crystal	symmetry	system	theory	remark	result
MgZrZn	P4/nmm, #129	(001) plane strained biaxially by +2.4%	HSE06	-	DOS within ~0.2 eV of E_F 0.576 states/eV per atom; mean in-plane stress (negative in compression) -0.554 GPa
rock-salt NbC	Fm3̄m, #225	(110) plane strained biaxially by +2%	SOGGA	-	DOS within ~0.2 eV of E_F 0.366 states/eV per atom; mean Fermi velocity ⟨v_F⟩ 8.020 10⁵ m/s; direction-averaged ω_p 7.458 eV; (ρλ)_avg over directions 7.250 10⁻¹⁶ Ω m²; mean in-plane stress (negative in compression) 12.22 GPa
Lu₂NS	R3m, #160	at the lattice parameters of Sc₂NS	r²SCAN+SOC	-	DOS within ~0.2 eV of E_F 0.348 states/eV per atom; mean Fermi velocity ⟨v_F⟩ 4.645 10⁵ m/s
Sr₄ZnAl	P4/mmm, #123	at the lattice parameters of Ca₄ZnAl	SCAN	doubtful	DOS within ~0.2 eV of E_F 0.540 states/eV per atom
NbWSe₄	Cm, #8	-	r²SCAN	-	DOS within ~0.2 eV of E_F 0.425 states/eV per atom
Lu2WMo	P4mm	on the lattice of Sc2WMo	LDA	-	DOS within ~0.2 eV of E_F 0.731 states/eV per atom; mean Fermi velocity ⟨v_F⟩ 4.154 10⁵ m/s
Co₅Al₄Ge	P4/mmm, #123	-	PBEsol+SOC	-	DOS within ~0.2 eV of E_F 0.545 states/eV per atom; maximum spin magnetic moment on a single atom 0.532 μB; maximum absolute m_orb over all atomic sites 0.019 μB
MgCoGa	I4mm, #107	at the lattice parameters of MgRuGa	PBEsol+SOC	-	DOS within ~0.2 eV of E_F 0.585 states/eV per atom; maximum spin magnetic moment on a single atom 0.698 μB; maximum absolute m_orb over all atomic sites 0.043 μB